Simulation summary

Ti3Fe5B2 (space group P4/mbm) was studied in r2SCAN, where its magnetic moment on the boron atom equals -0.09 μ_B. Mn3Fe2V(PO4)6 (space group P1, #1) was studied in r2SCAN+U, where its magnetic moment on the vanadium atom equals 0.83 μ_B. EuSn(PO4)2 (space group C2/m, #12) was studied in r2SCAN, where its magnetic moment on the europium atom equals 6.80 μ_B. SrIrF6 (space group C2/m) was studied in r2SCAN, where its magnetic moment on the iridium atom equals 0.51 μ_B. Within r2SCAN, Sc3Co (space group Immm, #71) is found to have a magnetic moment on the cobalt atom of 1.18 μ_B. CsCoCrCl6 (space group C2, #5) was studied in r2SCAN+U+rVV10, where its magnetic moment on the cobalt atom equals 2.66 μ_B and its magnetic moment on the chromium atom equals -2.74 μ_B. Within r2SCAN, Am4NiCu3 (space group Pm, #6) is found to have a magnetic moment on the nickel atom of -0.27 μ_B. Within r2SCAN+rVV10, K2Ce2VS6 (space group C2/m, #12) is found to have a magnetic moment on the cerium atom of 0.36 μ_B and a magnetic moment on the vanadium atom of 2.07 μ_B.